First-principles data

Within r2SCAN+rVV10, harmonic, YCo2Si2 (I4/mmm) (element: Y) is found to have a square root of the one-axis MSD of yttrium atoms at 298 K calculated with the r²SCAN functional of 0.063 Å.